Computed values

| formula | space group | functional | ΔEf [eV atom⁻¹] | experimental value |
|---|---|---|---|---|
| cubic F3RbV | Fd-3m | r2SCAN+U | -2.95 | - |
| orthorhombic Cu2MnO4 | P21212 | r2SCAN | -1.21 | - |
| monoclinic Cu3Mn5SnTi | Cm | r2SCAN+rVV10 | -0.07 | - |
| Ta2Co2NiSi | C2/m | r2SCAN | -0.43 | - |
| trigonal silver bismuth sulphide | P3121 | r2SCAN | -0.32 | AgBiS2 (phase not stated): formation enthalpy -118.6 kJ/mol, or -0.3073 eV/atom (298 K, EMF) |
| rhombohedral CdF3Li | R3c | r2SCAN | -2.72 | - |
| PtSnI6 | R3 | PBE | -0.28 | - |
| orthorhombic IrRhSi | Pnma | PBE | -0.61 | - |